Mg₂SnSiN₄ [I-4], neutral Si antisite on the Sn site, relative to the pure elements, supercell of 32 atoms by GGA-PBE (remark: doubtful: it includes the strain energy of another functional's geometry) => formation energy -3.54 eV